DFT results

According to GGA-PBE, Fe2Ni intermetallic (I4/mmm) (+1.6% (001) biaxial strain) (remark: doubtful) has an E_strained − E_unstrained of 4.285 meV per atom.
According to MACE-MPA-0 (machine-learned potential), ordered CuIn0.5Al0.5O2 (C2/m) has an average volume per atom of 12.3 A^3/atom.
At the mBJ level, disodium carbonate (C2/m) (remark: doubtful) shows a m_e* of 3.28 m0.
At the GGA-PBE level, SiGe (R3m) (+0.5% biaxial strain in the (0001) plane) shows an average volume per atom of 22.3 A^3/atom.
At the LDA level, BaO (P4/nmm) (on the lattice of PbO) shows a lowest optical-branch frequency at the BZ center (negative for an imaginary mode) of 126.1 cm^-1.
According to GGA-PBE, a sheet of GeBi2Te4 (+1.5% biaxial strain in its plane) has a calculated electronic band gap of 0.19 eV.
At the PET-OMAD-S (machine-learned potential) level, AgSn2SbBr8 (P4mm) (remark: doubtful: it includes the strain energy of another functional's geometry) shows an E_form of -0.56 eV atom⁻¹.
At the GGA-PBEsol level, ordered SnPtS3.5Se0.5 (Cm) shows an E_form of -0.44 eV atom⁻¹.